Computed values

With LDA (CP2K, unrelaxed, basis: double-ζ polarised, grid ry: 600, mesh ang: 24, reach ang: 12, transmission mesh ang: 130), we obtain for the (20-21) ruthenium grain boundary a specific resistance of 0.484 fΩ m².

Calculations on a Σ11(113) GB in Cu with two O interstitials (sites 1 and 2) with r2SCAN (CP2K, on a learned potential's structure, mesh ang: 28, transmission mesh ang: 130) yield a specific resistance of 1.425 fΩ m².

With r2SCAN (our DFT code, on a learned potential's structure), we obtain for a Σ = 19 (116) copper grain boundary with C inserted into cavity 1 and a second C substituted for the host atom at the expanded site a specific resistance of 0.397 fΩ m².

Calculations on a Σ9(221) grain boundary in Rh with Si in hole 2 and B for its roomy atom and Si for its tight atom with LDA (CP2K, on a learned potential's structure) yield a specific resistance of 0.797 fΩ m².

With r2SCAN (our DFT code, on a learned potential's structure), we obtain for a Ru (20-21) GB with O segregated to interstitial site 1 and C to interstitial site 2 a specific resistance of 0.774 fΩ m².

With LDA (CP2K, on a learned potential's structure), we obtain for a (10-14) grain boundary in Ru, second form, with O in hole 1 and O in hole 3 a specific resistance of 0.874 fΩ m².

Calculations on a Σ7(123) tungsten grain boundary containing an interstitial carbon impurity at site 1 with r2SCAN (CP2K, on a learned potential's structure, mesh ang: 28, transmission mesh ang: 130) yield a specific resistance of 1.700 fΩ m².

Calculations on the Rh Σ9(221) grain boundary with B, O and S at interstitial sites 1, 2 and 3 respectively with r2SCAN (CP2K, on a learned potential's structure, mesh ang: 28, transmission mesh ang: 130) yield a specific resistance of 0.83 fΩ m².

Calculations on a (10-12) grain boundary in ruthenium doped interstitially with carbon at position 1 with LDA (CP2K, on a learned potential's structure, grid ry: 600, mesh ang: 28, transmission mesh ang: 130) yield a specific resistance of 0.668 fΩ m².

Calculations on a Σ3(111) GB in Rh with F segregated to one large-volume and one small-volume substitutional site per 3-fold supercell with LDA (CP2K, on a learned potential's structure) yield a specific resistance of 0.693 fΩ m².

Calculations on the Mo Σ13(510) grain boundary with LDA (CP2K, unrelaxed, basis: double-ζ polarised, grid ry: 600, mesh ang: 28, reach ang: 12, transmission mesh ang: 130) yield a specific resistance of 0.587 fΩ m².

Calculations on a Σ13(510) grain boundary in W with S in hole 1 with LDA (SIESTA, on a learned potential's structure, basis: double-ζ polarised, mesh ang: 28, transmission mesh ang: 130) yield a specific resistance of 1.079 fΩ m².